Formula & Case & Method & Remark & Log10 of the net rate per site in s⁻¹, ignoring competing reactions (150 °C) & Log10 of the net rate per site in s⁻¹, ignoring competing reactions (250 °C) & Log10 of the net rate per site in s⁻¹, ignoring competing reactions (350 °C) \\
\hline
a-HfO2 with an OH site density of 6.7 sites/nm² & reaction O-H* + Hf(MeCp)2Me(OMe) → O-Hf(MeCp)2Me* + MeOH (Hf(MeCp)2Me(OMe) = methoxo(methyl)bis(methylcyclopentadienyl)hafnium) at a full inhibitor layer of ethanol (bound by EtOH + OH* → C2H5O* + H2O; 5.9 per nm²), less one molecule per cell,, at a gas pressure of 10 Pa, in a 1.19 nm² simulation cell & transition-state theory on HSE06-D3(BJ)//r2SCAN+rVV10 & not checked against measurements; a spectator ligand has slipped on or left its metal; one patch of a glass that a learned potential made; with estimated vibrations & -26.3 & -22.1 & -19.2 \\